| Crystal | Space group | Case | Method | Remark | Result |
|---|---|---|---|---|---|
| InSbS | Pnma | - | r2SCAN+rVV10 | - | volume 27.6 A^3/atom |
| VCaP$_4$O$_{12}$ | C2/c | - | r2SCAN+U | the magnetic order is undecided | maximum local magnetic moment 2.27 Bohr magnetons; net magnetization 0.15 T; min(E$_{non}$-FM) − E$_{FM}$ 0.0 meV per magnetic atom |
| nickel platinum sulfide NiPtS$_2$ | Pmna | (211) surface plane, nonmagnetic calculation | r2SCAN | - | surface energy γ 1.00 J m⁻² |
| zirconium nitride Zr$_2$N | I4$_1$/amd | - | PBEsol | - | formation enthalpy -1.38 eV atom⁻¹ |